DFT results

We ran r2SCAN+rVV10 on Cs2TeCl4F2 (I4/mmm) and found that its electrons per atom (filled shells, Cl 3p) is 5.5, its band centre from the valence band top (filled shells, Cl 3p) is -2.34 eV, its electrons per atom (filled shells, F 2p) is 5.6 and its band centre from the valence band top (filled shells, F 2p) is -3.87 eV. We ran r2SCAN on Mn3Pt4Cu (Pmmm) and found that its electrons per atom (filled shells, Mn 3d) is 5.5, its band centre from the Fermi level (filled shells, Mn 3d) is -3.16 eV, its electrons per atom (filled shells, Pt 5d) is 9.1, its band centre from the Fermi level (filled shells, Pt 5d) is -3.42 eV, its electrons per atom (filled shells, Cu 3d) is 9.7 and its band centre from the Fermi level (filled shells, Cu 3d) is -2.51 eV. We ran r2SCAN on 6H-perovskite Ba3InIr2O9 and found that its electrons per atom (filled shells, Ir 5d) is 6.5, its band centre from the Fermi level (filled shells, Ir 5d) is -4.24 eV, its electrons per atom (filled shells, O 2p) is 5.0 and its band centre from the Fermi level (filled shells, O 2p) is -3.55 eV. We ran r2SCAN on FeRh2Ir (I-4m2) and found that its electrons per atom (filled shells, Fe 3d) is 6.5, its band centre from the Fermi level (filled shells, Fe 3d) is -3.53 eV, its electrons per atom (filled shells, Rh 4d) is 8.2, its band centre from the Fermi level (filled shells, Rh 4d) is -3.15 eV, its electrons per atom (filled shells, Ir 5d) is 7.9 and its band centre from the Fermi level (filled shells, Ir 5d) is -3.35 eV. When Ba2ZrO4 (Pbam) is calculated with r2SCAN, the electrons per atom (filled shells, Ba 5p) is 5.9, the band centre from the valence band top (filled shells, Ba 5p) is -10.53 eV, the electrons per atom (filled shells, Zr 4d) is 1.8, the band centre from the valence band top (filled shells, Zr 4d) is -2.28 eV, the electrons per atom (filled shells, O 2p) is 5.2 and the band centre from the valence band top (filled shells, O 2p) is -1.37 eV. We ran r2SCAN+U on green phase Gd211 and found that its electrons per atom (filled shells, Ba 5p) is 5.9, its band centre from the valence band top (filled shells, Ba 5p) is -11.19 eV, its electrons per atom (filled shells, Gd 5d) is 1.3, its band centre from the valence band top (filled shells, Gd 5d) is -2.68 eV, its electrons per atom (filled shells, Gd 4f) is 7.1 and its band centre from the valence band top (filled shells, Gd 4f) is -2.41 eV. When Pt6Cu5Al (Cmmm) is calculated with r2SCAN, the electrons per atom (filled shells, Pt 5d) is 9.1, the band centre from the Fermi level (filled shells, Pt 5d) is -3.17 eV, the electrons per atom (filled shells, Cu 3d) is 9.7, the band centre from the Fermi level (filled shells, Cu 3d) is -2.37 eV, the electrons per atom (filled shells, Al 3p) is 2.2 and the band centre from the Fermi level (filled shells, Al 3p) is -4.75 eV. We ran r2SCAN+U on CdNpVO6 (C2/c) and found that its electrons per atom (filled shells, V 3d) is 2.9, its band centre from the valence band top (filled shells, V 3d) is -4.39 eV, its electrons per atom (filled shells, O 2p) is 4.7 and its band centre from the valence band top (filled shells, O 2p) is -3.30 eV.